DFT results

SiMe(OMe)3 adsorbed on bare Cu(111), coverage 1.14 per nm², intact
functional: rev-vdW-DF2
closest bonding distance of adsorbate O to surface Cu: 2.36 Å